With GGA-PBEsol, we obtain for PdPt4Te (No. 8) a largest normal-mode wavenumber at the simulation cell's Brillouin-zone center of 189.4 1/cm.
Calculations on BaMgS2O8 (R-3) with r²SCAN yield a unit cell dimension a of 4.894 Å, a lattice constant c of 21.89 Å, a density of 3.882 g cm⁻³, an average nearest-neighbor distance of 1.641 Å and an average bond length from S to its 4 closest atoms of 1.475 Å.
Calculations on a neutral Fe vacancy (VFe) in Mn3FeSi4 (No. 146) (calculated in a cell of 32 atoms) with LDA yield an average DOS within approximately ±0.4 eV of the Fermi level of 0.956 states/eV per atom, a spin polarisation near the Fermi level of -10.18 %, a total magnetization of the cell of 9.976 μ_B and a largest atomic spin magnetic moment of 0.978 μ_B.
With HSE, we obtain for a (10-10)-oriented slab of Mg3RhCu2In3 (about 13 Å thick, orientation given in the ordered crystal's axes, with mercury in place of the outermost indium) an average DOS within approximately ±0.2 eV of the Fermi level of 0.306 states/eV per atom.
Calculations on a neutral Zr-on-As antisite defect (ZrAs) in ZrIrAs (No. 44) (calculated in a cell of 24 atoms) with r²SCAN yield an average DOS within approximately ±0.4 eV of the Fermi level of 0.438 states/eV per atom.
With PBEsol+DMFT, we obtain for an In-for-Mn substitution (InMn) in theta-manganese mononitride (No. 139) (1 out of 16) a largest screened d-shell local moment in the paramagnetic phase of 3.859 μ_B and a maximum instantaneous local moment of a d shell of 4.014 μ_B.
Calculations on TiMoGe (No. 62) with rVV10 (remark: doubtful: it includes the strain energy of another functional's geometry) yield a heat of formation of -0.4 eV per atom.
Calculations on a Ge-for-O substitution (GeO) (4-fold site) in Sr3SiO5 (tristrontium silicate) (No. 130) (1 out of 20) with r²SCAN yield a substitution energy of 8.5 eV.
Calculations on a Zn3In(110) slab (No. 63) (9.7 Å thin film) with HSE12 (remark: doubtful: it includes the strain energy of another functional's geometry) yield a γ_surf of 0.6 J m-2.
With HSE, we obtain for Zr7ScPb8 (No. 8) (remark: doubtful: it includes the strain energy of another functional's geometry) a mixing enthalpy with respect to Pnma ScPb and Pnma ZrPb of -1.659 meV/atom.
Calculations on a Mg-for-La substitution (MgLa) in Ba2LaRuO6 (No. 2) (1 out of 4) with GGA-PBEsol (remark: not the ground state; doubtful) yield a total magnetization of the cell of 11 μ_B.
With GGA-PBEsol, we obtain for Ti15AgC16 (No. 229) an average DOS within approximately ±0.4 eV of the Fermi level of 0.208 states/eV per atom.
With N12, we obtain for ZnCo3Te4O12 (No. 2) (remark: not the ground state) a cell volume per atom of 12 Å^3/atom.
With GGA-PBEsol, we obtain for a Ta5Mn4Fe(110) slab (No. 123) (4.3 Å thin film) (remark: doubtful) a total magnetic moment per atom of 0.2 μB/atom.
With rev-vdW-DF2, we obtain for NiSe6F2 (No. 12) a heat of formation of -0.5 eV per atom.
With MS1, we obtain for TaVAl6 (No. 123) an average DOS within approximately ±0.4 eV of the Fermi level of 0.195 states/eV per atom.
Calculations on BaMo2F8 (No. 71) with GGA-PBEsol (remark: not the ground state) yield a Hill shear modulus of 22.98 GPa, an isotropic Young's modulus in the Voigt–Reuss–Hill (VRH) scheme of 59.92 GPa, a largest atomic spin magnetic moment of 1.851 μ_B, a Poisson's ratio (Voigt–Reuss–Hill average) of 0.304, a speed of sound (longitudinal, polycrystalline) of 4.040 km/s and a speed of sound (shear waves, polycrystal) of 2.145 km/s.
Calculations on a (11-20)-oriented surface of SrGeF6 (strontium hexafluorogermanate) (No. 166) (3.6 Å thin film) with LDA yield a theoretical band gap of 6.0 eV.
With r²SCAN, we obtain for a Hg-for-Al substitution (HgAl) in SrRhAl4Si2 (No. 123) (1 out of 16) an average DOS within approximately ±0.4 eV of the Fermi level of 0.221 states/eV per atom.
With r²SCAN, we obtain for a La-for-Ba substitution (LaBa) in BaAu2In (No. 166) (1 out of 8) a unit cell dimension a of 4.777 Å, a lattice constant c of 16.59 Å, an avg. dopant–NN distance (14 neighbors) of 3.581 Å and a volume change per atom of -1.901 %.
With GGA-PBEsol, we obtain for a neutral Al vacancy (VAl) (14-fold site) in Ru5CoAl6 (No. 123) (calculated in a cell of 24 atoms) an average DOS within approximately ±0.4 eV of the Fermi level of 0.949 states/eV per atom.
With MACE-MPA-0 (machine-learned potential), we obtain for Ti6WO12 (R-3) a cell volume per atom of 11 Å^3/atom.
With HSE, we obtain for a P-for-Sb substitution (PSb) in a sheet of GeSbTe3 (1 out of 8) (remark: doubtful: it includes the strain energy of another functional's geometry) a substitution energy of 0.9 eV.
Calculations on an ilmenite-type sodium manganese trichloride(10-11) slab (16.2 Å thin film) with HSE yield an E_vac − E_CBM of 2.1 eV.
With HSE, we obtain for a P-for-Se substitution (PSe) in Cu3SbSe4 (No. 215) (1 out of 16) an average DOS within approximately ±0.4 eV of the Fermi level of 0.238 states/eV per atom.
Calculations on a Zr-for-vanadium substitution (Zr_V) (next to 3 Ge and 7 Si) in V2Mo2Ge3Si5 (No. 38) (1 out of 6) with MS-B86bl (remark: doubtful: it includes the strain energy of another functional's geometry) yield a substitution energy of 0.4 eV.
With SOGGA, we obtain for an Ir-for-Sr substitution (IrSr) in tetragonal strontium hafnate (No. 140) (1 out of 6) a total magnetization of the cell of 3 μ_B and a largest atomic spin magnetic moment of 2.267 μ_B.
With r²SCAN, we obtain for Sb substituting for Cu in SrCuO2 (Cmcm) (1 in 8) (remark: doubtful) a substitution energy of 0.1 eV.
Calculations on a SrMgZn2F8(010) slab (No. 65) (10.6 Å thin film) with HSE yield a theoretical minimum direct band gap of 6.607 eV.
With GGA-PBEsol, we obtain for Al6NAsSb4 (C2) an average DOS within approximately ±0.4 eV of the Fermi level of 0.174 states/eV per atom, a Hill shear modulus of 31.72 GPa, an isotropic Young's modulus in the Voigt–Reuss–Hill (VRH) scheme of 82.33 GPa and a Poisson's ratio (Voigt–Reuss–Hill average) of 0.298.
With HSE, we obtain for the (110) surface of MgZnTe2 (I-42d) (6.7 Å film) an average nearest-neighbor distance of 2.641 Å, a film thickness (nucleus to nucleus) of 4.898 Å and a shortest nearest-neighbor distance of 2.582 Å.
Calculations on an Al5AsSb4(100) slab (No. 44) (8.6 Å thin film) with PBEsol+D3(BJ) (remark: doubtful: it includes the strain energy of another functional's geometry) yield a γ_surf of 0.9 J m-2.